Computed values

crystal; symmetry; system; functional; remark; result
SrB2MnO6; R-3; V_{B}^0 defect, 40-atom cell; PBEsol+DMFT; -; "maximum PM-phase persistent d-shell moment 2.984 μB; largest instantaneous d-shell magnetic moment 3.181 μB"
TaMn2Ge; P4/mmm; Pb substituting for Ta, 1 in 8; PBEsol+DMFT; -; "maximum PM-phase persistent d-shell moment 0.700 μB; largest instantaneous d-shell magnetic moment 1.999 μB"
PdPt3Se8; R-3; -; PBEsol+DMFT; -; "maximum PM-phase persistent d-shell moment 0.071 μB; largest instantaneous d-shell magnetic moment 0.876 μB; QP mass enhancement 1.017"
CrPd5Te; P4/mmm; V_{Te}^0 defect, 28-atom cell; PBEsol+DMFT; not the ground state; "maximum PM-phase persistent d-shell moment 4.391 μB; largest instantaneous d-shell magnetic moment 4.471 μB"
WPt14Pd; P4/mmm; neutral W-on-Pt antisite (site 2 of 5), 32-atom cell; PBEsol+DMFT; -; "maximum PM-phase persistent d-shell moment 0.080 μB; largest instantaneous d-shell magnetic moment 0.769 μB"
LaMnFeSi2(100) surface; I-4m2; 4.0 Å film; PBEsol+DMFT; -; "maximum PM-phase persistent d-shell moment 3.598 μB; largest instantaneous d-shell magnetic moment 3.726 μB"
TiCo; Pm-3m; -; PBEsol+DMFT; -; "maximum PM-phase persistent d-shell moment 0.420 μB; largest instantaneous d-shell magnetic moment 1.626 μB"
Co2Pt3Ni4(100) surface; C2/m; 10.4 Å film; PBEsol+DMFT; -; "maximum PM-phase persistent d-shell moment 1.842 μB; largest instantaneous d-shell magnetic moment 1.983 μB"
YNiO3 (yttrium nickelate); Pnma; Cr_{Y} defect, 1 in 8; PBEsol+DMFT; -; "maximum PM-phase persistent d-shell moment 2.931 μB; largest instantaneous d-shell magnetic moment 3.098 μB"
PdAl; P213; Co_{Al} defect, 1 in 16; PBEsol+DMFT; -; "maximum PM-phase persistent d-shell moment 1.736 μB; largest instantaneous d-shell magnetic moment 1.918 μB"
Fe8Au; C2/m; -; PBEsol+DMFT; -; "maximum PM-phase persistent d-shell moment 1.978 μB; largest instantaneous d-shell magnetic moment 2.452 μB"
MnB2TiO6; R-3; V_{Ti}^0 defect, 40-atom cell; PBEsol+DMFT; -; "maximum PM-phase persistent d-shell moment 3.928 μB; largest instantaneous d-shell magnetic moment 4.011 μB"
CaCo2P2(100) surface; P4/nmm; 3.8 Å film; PBEsol+DMFT; -; "maximum PM-phase persistent d-shell moment 0.630 μB; largest instantaneous d-shell magnetic moment 1.485 μB; QP mass enhancement 1.769"
Co3PdNi4; R3m; Au_{Ni} defect (site 3 of 4), 25% Au; PBEsol+DMFT; -; "maximum PM-phase persistent d-shell moment 1.682 μB; largest instantaneous d-shell magnetic moment 1.905 μB"
PdNi4AlP; P4/mmm; Pt_{Pd} defect, 1 in 4; PBEsol+DMFT; -; "maximum PM-phase persistent d-shell moment 0.028 μB; largest instantaneous d-shell magnetic moment 0.985 μB"
Cu2MoSe4; P-42m; -; PBEsol+DMFT; -; "maximum PM-phase persistent d-shell moment 0.000 μB; largest instantaneous d-shell magnetic moment 1.754 μB"
V2Cr2GaSe8(110) surface; Imm2; 10.1 Å film; PBEsol+DMFT; -; "maximum PM-phase persistent d-shell moment 3.202 μB; largest instantaneous d-shell magnetic moment 3.450 μB"
RuCoNiAl; -; thin (100)-oriented layer, about 7 Å thick, with Ir for the outermost Al; PBEsol+DMFT; -; "maximum PM-phase persistent d-shell moment 1.334 μB; largest instantaneous d-shell magnetic moment 1.790 μB; QP mass enhancement 2.049"
Nb4NiAs; P4/mcc; -; PBEsol+DMFT; -; "maximum PM-phase persistent d-shell moment 0.113 μB; largest instantaneous d-shell magnetic moment 1.749 μB"
ZrMnZn4; F-43m; O_{i}^0 defect, 24-atom cell; PBEsol+DMFT; -; "maximum PM-phase persistent d-shell moment 2.457 μB; largest instantaneous d-shell magnetic moment 2.975 μB"
rhombohedral molybdenum(IV) sulfide; -; Rh_{Mo} defect, 14.3% Rh; PBEsol+DMFT; -; "maximum PM-phase persistent d-shell moment 0.159 μB; largest instantaneous d-shell magnetic moment 1.742 μB"
VPt9Pd2; P4/mmm; Cr_{V} defect, 1 in 4; PBEsol+DMFT; -; "maximum PM-phase persistent d-shell moment 3.639 μB; largest instantaneous d-shell magnetic moment 3.846 μB"
Heusler MnFe2Al; Fm-3m; -; PBEsol+DMFT; not the ground state; "maximum PM-phase persistent d-shell moment 2.334 μB; largest instantaneous d-shell magnetic moment 2.793 μB"
Hg2CuTi-type Mn2CoGe; -; -; PBEsol+DMFT; -; "maximum PM-phase persistent d-shell moment 2.796 μB; largest instantaneous d-shell magnetic moment 3.114 μB"
TaFe4Al3; P4/mmm; -; PBEsol+DMFT; -; "maximum PM-phase persistent d-shell moment 0.909 μB; largest instantaneous d-shell magnetic moment 1.871 μB; QP mass enhancement 2.108"
Sc2MnS4; I41/amd; -; PBEsol+DMFT; not the ground state; "maximum PM-phase persistent d-shell moment 4.700 μB; largest instantaneous d-shell magnetic moment 4.732 μB"
Ag2V3S6Te; P-62m; N_{S} defect (4-fold site), 16.7% N; PBEsol+DMFT; -; "maximum PM-phase persistent d-shell moment 0.378 μB; largest instantaneous d-shell magnetic moment 1.806 μB"
Nb3S4; P63/m; Fe_{Nb} defect, 8.33% Fe; PBEsol+DMFT; -; "maximum PM-phase persistent d-shell moment 2.587 μB; largest instantaneous d-shell magnetic moment 2.808 μB"
Ta4FeCu; P4/mcc; Cr_{Fe} defect, 1 in 4; PBEsol+DMFT; -; "maximum PM-phase persistent d-shell moment 0.518 μB; largest instantaneous d-shell magnetic moment 1.989 μB"
MnCo2; Cmcm; (010) surface, 12.7 Å film; PBEsol+DMFT; -; "maximum PM-phase persistent d-shell moment 1.507 μB; largest instantaneous d-shell magnetic moment 2.539 μB; QP mass enhancement 2.019"
TiFePt2; P4/mmm; -; PBEsol+DMFT; -; "maximum PM-phase persistent d-shell moment 1.807 μB; largest instantaneous d-shell magnetic moment 2.363 μB"
Mn3P; -; thin (001)-oriented layer, about 9 Å thick; PBEsol+DMFT; not the ground state; "maximum PM-phase persistent d-shell moment 3.309 μB; largest instantaneous d-shell magnetic moment 3.517 μB"